Calculated properties

- BaCu$_{4}$SnP$_{2}$ (P4/mmm): r²SCAN interband part of Im ε(ω) at a photon energy of 3 eV 7.8, interband part of Im ε(ω) at a photon energy of 5 eV 6.9
- HfMoAl (Pnma): r²SCAN interband part of Im ε(ω) at a photon energy of 0.5 eV 54, interband part of Im ε(ω) at a photon energy of 0.75 eV 37, interband part of Im ε(ω) at a photon energy of 1 eV 31, interband part of Im ε(ω) at a photon energy of 1.25 eV 30, interband part of Im ε(ω) at a photon energy of 1.5 eV 26, interband part of Im ε(ω) at a photon energy of 2 eV 23
- Nb$_{5}$Cr$_{4}$Mn (P4/mmm): r²SCAN interband part of Im ε(ω) at a photon energy of 3 eV 28, interband part of Im ε(ω) at a photon energy of 5 eV 17
- ordered AgIn$_{0.25}$Ga$_{0.75}$ (Imm2): r²SCAN interband part of Im ε(ω) at a photon energy of 0.5 eV 126, interband part of Im ε(ω) at a photon energy of 0.75 eV 69, interband part of Im ε(ω) at a photon energy of 1 eV 50, interband part of Im ε(ω) at a photon energy of 1.25 eV 40, interband part of Im ε(ω) at a photon energy of 1.5 eV 31, interband part of Im ε(ω) at a photon energy of 2 eV 21
- Ir$_{3}$In$_{7}$ (Im$\bar{3}$m): r²SCAN interband part of Im ε(ω) at a photon energy of 3 eV 16, interband part of Im ε(ω) at a photon energy of 5 eV 9.0
- Tl$_{8}$HgS$_{4}$ (R$\bar{3}$m): r²SCAN+rVV10 interband part of Im ε(ω) at a photon energy of 3 eV 13, interband part of Im ε(ω) at a photon energy of 5 eV 6.0
- Au4Ga2Sn (R-3m): r²SCAN interband part of Im ε(ω) at a photon energy of 0.5 eV 94, interband part of Im ε(ω) at a photon energy of 0.75 eV 53, interband part of Im ε(ω) at a photon energy of 1 eV 38, interband part of Im ε(ω) at a photon energy of 1.25 eV 36, interband part of Im ε(ω) at a photon energy of 1.5 eV 27, interband part of Im ε(ω) at a photon energy of 2 eV 17
- MgPd$_{6}$In$_{5}$ (Cmmm): r²SCAN interband part of Im ε(ω) at a photon energy of 0.5 eV 32, interband part of Im ε(ω) at a photon energy of 0.75 eV 7.8, interband part of Im ε(ω) at a photon energy of 1 eV 3.2, interband part of Im ε(ω) at a photon energy of 1.25 eV 1.8, interband part of Im ε(ω) at a photon energy of 1.5 eV 1.3, interband part of Im ε(ω) at a photon energy of 2 eV 3.0
- TiTaMn$_{2}$ (P4/mmm): r²SCAN interband part of Im ε(ω) at a photon energy of 0.5 eV 29, interband part of Im ε(ω) at a photon energy of 0.75 eV 26, interband part of Im ε(ω) at a photon energy of 1 eV 11, interband part of Im ε(ω) at a photon energy of 1.25 eV 13, interband part of Im ε(ω) at a photon energy of 1.5 eV 17, interband part of Im ε(ω) at a photon energy of 2 eV 25
- Mg$_{3}$RhAg$_{2}$ (P4/mmm): r²SCAN interband part of Im ε(ω) at a photon energy of 0.5 eV 90, interband part of Im ε(ω) at a photon energy of 0.75 eV 57, interband part of Im ε(ω) at a photon energy of 1 eV 26, interband part of Im ε(ω) at a photon energy of 1.25 eV 25, interband part of Im ε(ω) at a photon energy of 1.5 eV 17, interband part of Im ε(ω) at a photon energy of 2 eV 9.8
- HfFe$_{4}$Ir (F$\bar{4}$3m): r²SCAN interband part of Im ε(ω) at a photon energy of 3 eV 16, interband part of Im ε(ω) at a photon energy of 5 eV 11
- LiAcPt2Si2 (P-3m1): r²SCAN interband part of Im ε(ω) at a photon energy of 3 eV 7.8, interband part of Im ε(ω) at a photon energy of 5 eV 7.3
- ZrRhCu (Cmcm): r²SCAN interband part of Im ε(ω) at a photon energy of 3 eV 17, interband part of Im ε(ω) at a photon energy of 5 eV 10
- Y$_{5}$Al$_{2}$Bi (I4/mcm): r²SCAN interband part of Im ε(ω) at a photon energy of 0.5 eV 44, interband part of Im ε(ω) at a photon energy of 0.75 eV 27, interband part of Im ε(ω) at a photon energy of 1 eV 31, interband part of Im ε(ω) at a photon energy of 1.25 eV 30, interband part of Im ε(ω) at a photon energy of 1.5 eV 25, interband part of Im ε(ω) at a photon energy of 2 eV 13
- MgZrAu$_{2}$ (Fm$\bar{3}$m): r²SCAN interband part of Im ε(ω) at a photon energy of 0.5 eV 36, interband part of Im ε(ω) at a photon energy of 0.75 eV 33, interband part of Im ε(ω) at a photon energy of 1 eV 27, interband part of Im ε(ω) at a photon energy of 1.25 eV 24, interband part of Im ε(ω) at a photon energy of 1.5 eV 15, interband part of Im ε(ω) at a photon energy of 2 eV 12
- ordered Mg$_{0.8}$Zn$_{0.2}$ (I4/m): r²SCAN interband part of Im ε(ω) at a photon energy of 3 eV 2.8, interband part of Im ε(ω) at a photon energy of 5 eV 0.53
- cubic Laves phase ZrW$_{2}$: r²SCAN interband part of Im ε(ω) at a photon energy of 0.5 eV 19, interband part of Im ε(ω) at a photon energy of 0.75 eV 24, interband part of Im ε(ω) at a photon energy of 1 eV 30, interband part of Im ε(ω) at a photon energy of 1.25 eV 32, interband part of Im ε(ω) at a photon energy of 1.5 eV 33, interband part of Im ε(ω) at a photon energy of 2 eV 33
- InZrS$_{2}$ (R3m): r²SCAN interband part of Im ε(ω) at a photon energy of 0.5 eV 19, interband part of Im ε(ω) at a photon energy of 0.75 eV 23, interband part of Im ε(ω) at a photon energy of 1 eV 24, interband part of Im ε(ω) at a photon energy of 1.25 eV 11, interband part of Im ε(ω) at a photon energy of 1.5 eV 3.3, interband part of Im ε(ω) at a photon energy of 2 eV 1.4
- Sc$_{2}$TiAl (P4/mmm): r²SCAN interband part of Im ε(ω) at a photon energy of 0.5 eV 32, interband part of Im ε(ω) at a photon energy of 0.75 eV 32, interband part of Im ε(ω) at a photon energy of 1 eV 35, interband part of Im ε(ω) at a photon energy of 1.25 eV 32, interband part of Im ε(ω) at a photon energy of 1.5 eV 31, interband part of Im ε(ω) at a photon energy of 2 eV 17
- Hf$_{4}$IrGa$_{3}$ (Pmm2): r²SCAN interband part of Im ε(ω) at a photon energy of 0.5 eV 58, interband part of Im ε(ω) at a photon energy of 0.75 eV 45, interband part of Im ε(ω) at a photon energy of 1 eV 40, interband part of Im ε(ω) at a photon energy of 1.25 eV 35, interband part of Im ε(ω) at a photon energy of 1.5 eV 30, interband part of Im ε(ω) at a photon energy of 2 eV 18
- Ba$_{2}$Pt$_{4}$In$_{3}$Sb (P$\bar{4}$m2): r²SCAN interband part of Im ε(ω) at a photon energy of 0.5 eV 68, interband part of Im ε(ω) at a photon energy of 0.75 eV 33, interband part of Im ε(ω) at a photon energy of 1 eV 35, interband part of Im ε(ω) at a photon energy of 1.25 eV 33, interband part of Im ε(ω) at a photon energy of 1.5 eV 29, interband part of Im ε(ω) at a photon energy of 2 eV 14
- Ti$_{2}$ReB$_{2}$ (P4/mbm): r²SCAN interband part of Im ε(ω) at a photon energy of 3 eV 23, interband part of Im ε(ω) at a photon energy of 5 eV 12
- SrRh$_{3}$C (Pm$\bar{3}$m): r²SCAN interband part of Im ε(ω) at a photon energy of 3 eV 11, interband part of Im ε(ω) at a photon energy of 5 eV 4.3
- CaNiPdP$_{2}$ (I$\bar{4}$m2): r²SCAN interband part of Im ε(ω) at a photon energy of 0.5 eV 25, interband part of Im ε(ω) at a photon energy of 0.75 eV 15, interband part of Im ε(ω) at a photon energy of 1 eV 16, interband part of Im ε(ω) at a photon energy of 1.25 eV 12, interband part of Im ε(ω) at a photon energy of 1.5 eV 12, interband part of Im ε(ω) at a photon energy of 2 eV 11
- Au$_{2}$InGe (R$\bar{3}$m): r²SCAN interband part of Im ε(ω) at a photon energy of 0.5 eV 45, interband part of Im ε(ω) at a photon energy of 0.75 eV 41, interband part of Im ε(ω) at a photon energy of 1 eV 41, interband part of Im ε(ω) at a photon energy of 1.25 eV 38, interband part of Im ε(ω) at a photon energy of 1.5 eV 24, interband part of Im ε(ω) at a photon energy of 2 eV 19
- Ti$_{2}$Ta$_{2}$Mo (C2/m): r²SCAN interband part of Im ε(ω) at a photon energy of 0.5 eV 101, interband part of Im ε(ω) at a photon energy of 0.75 eV 66, interband part of Im ε(ω) at a photon energy of 1 eV 42, interband part of Im ε(ω) at a photon energy of 1.25 eV 30, interband part of Im ε(ω) at a photon energy of 1.5 eV 28, interband part of Im ε(ω) at a photon energy of 2 eV 19
- ScNi$_{2}$B$_{2}$ (C2/c): r²SCAN interband part of Im ε(ω) at a photon energy of 0.5 eV 48, interband part of Im ε(ω) at a photon energy of 0.75 eV 35, interband part of Im ε(ω) at a photon energy of 1 eV 31, interband part of Im ε(ω) at a photon energy of 1.25 eV 24, interband part of Im ε(ω) at a photon energy of 1.5 eV 20, interband part of Im ε(ω) at a photon energy of 2 eV 17
- GaMo3Te3 (P63/m): r²SCAN+rVV10 interband part of Im ε(ω) at a photon energy of 0.5 eV 0.03, interband part of Im ε(ω) at a photon energy of 0.75 eV 0.76, interband part of Im ε(ω) at a photon energy of 1 eV 1.7, interband part of Im ε(ω) at a photon energy of 1.25 eV 7.1, interband part of Im ε(ω) at a photon energy of 1.5 eV 9.0, interband part of Im ε(ω) at a photon energy of 2 eV 22
- Y$_{2}$AuZn$_{4}$Al$_{3}$ (P$\bar{4}$m2): r²SCAN interband part of Im ε(ω) at a photon energy of 3 eV 17, interband part of Im ε(ω) at a photon energy of 5 eV 7.3
- Sc4AuGeC2 (P-6m2): r²SCAN interband part of Im ε(ω) at a photon energy of 0.5 eV 37, interband part of Im ε(ω) at a photon energy of 0.75 eV 18, interband part of Im ε(ω) at a photon energy of 1 eV 6.9, interband part of Im ε(ω) at a photon energy of 1.25 eV 8.1, interband part of Im ε(ω) at a photon energy of 1.5 eV 16, interband part of Im ε(ω) at a photon energy of 2 eV 24
- SrCaN (R3m): r²SCAN+rVV10 interband part of Im ε(ω) at a photon energy of 3 eV 5.8, interband part of Im ε(ω) at a photon energy of 5 eV 3.5
- Fe$_{2}$RuGe (F$\bar{4}$3m): r²SCAN interband part of Im ε(ω) at a photon energy of 3 eV 19, interband part of Im ε(ω) at a photon energy of 5 eV 8.7